gaseous WOF4(NHMe2)⁻, doublet, anion of: (dimethylamine)tetrafluorooxotungsten / ωB97X-D3(BJ) / W–O interatomic distance 1.698 angstrom / shortest centre–ligand W–F bond distance 1.953 angstrom / maximum W–F distance (central atom to ligand) 1.968 angstrom / W–N interatomic distance 2.484 angstrom / F-W-F bond angle (min.) 87 degrees / ∠(F–W–F)_max 154 degrees